Simulation summary

compound; symmetry; system; theory; computed bandgap [eV]
ZrSnGeSi3N8; R3m; -; HSE06@PBE; 2.21
Bi3SbTe6; Cm; freestanding sheet, 2-layer; HSE06; 0.79
Co-Ni-Al compound CoNi2Al3; Cmmm; (010)-oriented surface, 18.4-Å-thick slab; PBE; 0.00
Ti2Pt2GeSi; R3m; -; PBE; 0.96